Calculated properties

YAlO₂S (P4mm); LAK; formation energy -3.09 eV per atom
Hf₂MoN₃ (Immm); r2SCAN+SOC (remark: doubtful: it includes the strain energy of another functional's geometry); formation energy -1.38 eV per atom
TaIrCo (P6₃/mmc); MACE-MPA-0 (machine-learned potential); formation energy -0.49 eV per atom
La₂YLuPSbBi₂ (Pm); PET-OMAD-S (machine-learned potential); formation energy -1.01 eV per atom
BaSrAsI (R3m); r2SCAN; formation energy -1.79 eV per atom
VPtO₄ (I4₁md); PBEsol (remark: not the ground state); formation energy -1.51 eV per atom
SnWS₃Se (P3m1); rVV10; formation energy -0.38 eV per atom
Pb₄Hg₂Se₂TeS₃ (C2); r2SCAN; formation energy -0.38 eV per atom
Ta2WSi6 (C222); rVV10 (remark: doubtful: it includes the strain energy of another functional's geometry); formation energy -0.25 eV per atom
Ir₃Rh (P4/mmm); SevenNet-0 (machine-learned potential); formation energy 0.01 eV per atom
Ag₄AuSn (C2); PET-OMat-S (machine-learned potential); formation energy -0.05 eV per atom
LaFCl2 (P63/mmc); PBEsol+D3; formation energy -3.13 eV per atom
LiSbTe₂ (P4mm); PBEsol; formation energy -0.41 eV per atom
LaRu (P6₃/mmc); HSE06; formation energy -0.30 eV per atom
CdCo2O3 (P3m1); r2SCAN+rVV10 (remark: not the ground state); formation energy -1.07 eV per atom
B₃AlNSb₃ (R3m); HSE06; formation energy 0.69 eV per atom
K2CaZrS4 (P2/m); BEEF-vdW; formation energy -1.74 eV per atom
YAu5 (P6/mmm); MACE-MPA-0 (machine-learned potential); formation energy -0.36 eV per atom
ordered AlP₀.₂₅As₀.₇₅ (Amm2); r2SCAN; formation energy -0.66 eV per atom
KNaCd₂BiAs (Imm2); PET-OMat-S (machine-learned potential); formation energy -0.30 eV per atom
Mn₃Pt (P6₃/mmc); r2SCAN (remark: doubtful: a missing or small moment may come from starting with too little spin, or none); formation energy 0.14 eV per atom
Ta₂W₃C₅ (Amm2); r2SCAN+D3(BJ); formation energy -0.25 eV per atom
ordered In₀.₅Al₀.₅Au (P4/mmm); r2SCAN+SOC; formation energy -0.19 eV per atom
LaY₃Sc₄Sb₄ (I4mm); rSCAN (remark: doubtful: it includes the strain energy of another functional's geometry); formation energy -1.01 eV per atom